Simulation summary

In2 Mg1 Sr1 [Cmcm]
functional: r2SCAN+rVV10, with independent particles
film extinction coefficient at 193 nm: 1.67
film refractive index at 193 nm: 0.54
layer thickness d (OD = 3, λ = 193 nm): 70 nm